[PBEsol + Boltzmann transport with a constant mean free path] Re2SbO6 (C2/c, no. 15), r2SCAN-relaxed structure, b < c < a (remark: not checked against measurements): three-axis average of the transverse orbital MR at a field-mean free path product of 100 T nm = 1.5 %, three-axis average of the transverse orbital MR at a field-mean free path product of 1000 T nm = 44 %, longitudinal orbital MR (three-axis average, field × mean free path = 100 T nm) = 0.65 %, longitudinal orbital MR (three-axis average, field × mean free path = 1000 T nm) = 13 %
[LAK + Boltzmann transport with a constant mean free path] Pt3Ta (Pmmn, no. 59), r2SCAN-optimized geometry with lattice parameters a < c < b (remark: not checked against measurements): three-axis average of the transverse orbital MR at a field-mean free path product of 100 T nm = 1.1 %, three-axis average of the transverse orbital MR at a field-mean free path product of 1000 T nm = 34 %, longitudinal orbital MR (three-axis average, field × mean free path = 100 T nm) = 0.43 %, longitudinal orbital MR (three-axis average, field × mean free path = 1000 T nm) = 11 %
[PBEsol + Boltzmann transport with a constant mean free path] delta′-Al3Li (Pm-3m), r2SCAN structure (remark: not checked against measurements): three-axis average of the transverse orbital MR at a field-mean free path product of 100 T nm = 0.68 %, three-axis average of the transverse orbital MR at a field-mean free path product of 1000 T nm = 26 %, longitudinal orbital MR (three-axis average, field × mean free path = 100 T nm) = 0.22 %, longitudinal orbital MR (three-axis average, field × mean free path = 1000 T nm) = 7.0 %
[LAK + Boltzmann transport with a constant mean free path] C15 Laves phase Pd2Ba (Fd-3m, no. 227), cell and coordinates from the r²SCAN meta-GGA (remark: not checked against measurements): three-axis average of the transverse orbital MR at a field-mean free path product of 100 T nm = 2.7 %, three-axis average of the transverse orbital MR at a field-mean free path product of 1000 T nm = 130 %, longitudinal orbital MR (three-axis average, field × mean free path = 100 T nm) = 0.49 %, longitudinal orbital MR (three-axis average, field × mean free path = 1000 T nm) = 8.1 %
[PBEsol + Boltzmann transport with a constant mean free path] rock-salt yttrium monoarsenide (Fm-3m, no. 225), cell and coordinates from the r²SCAN meta-GGA (remark: not checked against measurements): three-axis average of the transverse orbital MR at a field-mean free path product of 100 T nm = 1.6 %, three-axis average of the transverse orbital MR at a field-mean free path product of 1000 T nm = 85 %, longitudinal orbital MR (three-axis average, field × mean free path = 100 T nm) = 0.11 %, longitudinal orbital MR (three-axis average, field × mean free path = 1000 T nm) = 1.8 %
[r2SCAN with spin–orbit coupling + Boltzmann transport with a constant mean free path] IrGe (Pnma, no. 62), r2SCAN-relaxed structure, b < a < c (remark: not checked against measurements): three-axis average of the transverse orbital MR at a field-mean free path product of 100 T nm = 1.4 %, three-axis average of the transverse orbital MR at a field-mean free path product of 1000 T nm = 37 %, longitudinal orbital MR (three-axis average, field × mean free path = 100 T nm) = 0.46 %, longitudinal orbital MR (three-axis average, field × mean free path = 1000 T nm) = 14 %
[PBEsol + Boltzmann transport with a constant mean free path] LiMgPdSb (F-43m), r2SCAN structure (remark: not checked against measurements; the lattice has imaginary phonons at 295 K in one or more functionals): three-axis average of the transverse orbital MR at a field-mean free path product of 100 T nm = 2.8 %, three-axis average of the transverse orbital MR at a field-mean free path product of 1000 T nm = 91 %, longitudinal orbital MR (three-axis average, field × mean free path = 100 T nm) = 2.2 %, longitudinal orbital MR (three-axis average, field × mean free path = 1000 T nm) = 30 %
[r2SCAN + Boltzmann transport with a constant mean free path] Heusler Ni2TiGa (Fm-3m), r2SCAN structure (remark: not checked against measurements; the lattice has imaginary phonons at 295 K in one or more functionals): three-axis average of the transverse orbital MR at a field-mean free path product of 100 T nm = 1.2 %, three-axis average of the transverse orbital MR at a field-mean free path product of 1000 T nm = 36 %, longitudinal orbital MR (three-axis average, field × mean free path = 100 T nm) = 0.85 %, longitudinal orbital MR (three-axis average, field × mean free path = 1000 T nm) = 13 %
[HSE06 + Boltzmann transport with a constant mean free path] CuHf2Ge4 (Cmcm, no. 63), r²SCAN geometry, c < a < b setting (remark: not checked against measurements): three-axis average of the transverse orbital MR at a field-mean free path product of 100 T nm = 3.9 %, three-axis average of the transverse orbital MR at a field-mean free path product of 1000 T nm = 84 %, longitudinal orbital MR (three-axis average, field × mean free path = 100 T nm) = 2.1 %, longitudinal orbital MR (three-axis average, field × mean free path = 1000 T nm) = 25 %
[r2SCAN with spin–orbit coupling + Boltzmann transport with a constant mean free path] alpha-niobium hemicarbide (Pnma, no. 62), r2SCAN-relaxed structure, b < c < a (remark: not checked against measurements): three-axis average of the transverse orbital MR at a field-mean free path product of 100 T nm = 3.4 %, three-axis average of the transverse orbital MR at a field-mean free path product of 1000 T nm = 88 %, longitudinal orbital MR (three-axis average, field × mean free path = 100 T nm) = 1.3 %, longitudinal orbital MR (three-axis average, field × mean free path = 1000 T nm) = 23 %
[HSE06 + Boltzmann transport with a constant mean free path] Ir2BaP2 (I4/mmm, no. 139), cell and coordinates from the r²SCAN meta-GGA (remark: not checked against measurements): three-axis average of the transverse orbital MR at a field-mean free path product of 100 T nm = 0.55 %, three-axis average of the transverse orbital MR at a field-mean free path product of 1000 T nm = 23 %, longitudinal orbital MR (three-axis average, field × mean free path = 100 T nm) = 0.26 %, longitudinal orbital MR (three-axis average, field × mean free path = 1000 T nm) = 11 %
[HSE06 + Boltzmann transport with a constant mean free path] Pd2YO4 (I4_1/a, no. 88), cell and coordinates from the r²SCAN meta-GGA (remark: not checked against measurements): three-axis average of the transverse orbital MR at a field-mean free path product of 100 T nm = 0.65 %, three-axis average of the transverse orbital MR at a field-mean free path product of 1000 T nm = 20 %, longitudinal orbital MR (three-axis average, field × mean free path = 100 T nm) = 0.94 %, longitudinal orbital MR (three-axis average, field × mean free path = 1000 T nm) = 21 %
[LAK + Boltzmann transport with a constant mean free path] NiLaPO (P4/nmm, no. 129), cell and coordinates from the r²SCAN meta-GGA (remark: not checked against measurements): three-axis average of the transverse orbital MR at a field-mean free path product of 100 T nm = 0.33 %, three-axis average of the transverse orbital MR at a field-mean free path product of 1000 T nm = 26 %, longitudinal orbital MR (three-axis average, field × mean free path = 100 T nm) = 0.14 %, longitudinal orbital MR (three-axis average, field × mean free path = 1000 T nm) = 8.0 %
[r2SCAN with spin–orbit coupling + Boltzmann transport with a constant mean free path] BaPd2As2 (I4/mmm), r2SCAN structure (remark: not checked against measurements): three-axis average of the transverse orbital MR at a field-mean free path product of 100 T nm = 4.5 %, three-axis average of the transverse orbital MR at a field-mean free path product of 1000 T nm = 70 %, longitudinal orbital MR (three-axis average, field × mean free path = 100 T nm) = 1.5 %, longitudinal orbital MR (three-axis average, field × mean free path = 1000 T nm) = 22 %
[LAK + Boltzmann transport with a constant mean free path] theta-Ga2Cu (P4/mmm, no. 123), cell and coordinates from the r²SCAN meta-GGA (remark: not checked against measurements): three-axis average of the transverse orbital MR at a field-mean free path product of 100 T nm = 0.77 %, three-axis average of the transverse orbital MR at a field-mean free path product of 1000 T nm = 32 %, longitudinal orbital MR (three-axis average, field × mean free path = 100 T nm) = 0.30 %, longitudinal orbital MR (three-axis average, field × mean free path = 1000 T nm) = 11 %
[r2SCAN with spin–orbit coupling + Boltzmann transport with a constant mean free path] InPt (C2/m, no. 12), r2SCAN-relaxed structure, b < c < a (remark: not checked against measurements): three-axis average of the transverse orbital MR at a field-mean free path product of 100 T nm = 1.8 %, three-axis average of the transverse orbital MR at a field-mean free path product of 1000 T nm = 53 %, longitudinal orbital MR (three-axis average, field × mean free path = 100 T nm) = 1.1 %, longitudinal orbital MR (three-axis average, field × mean free path = 1000 T nm) = 28 %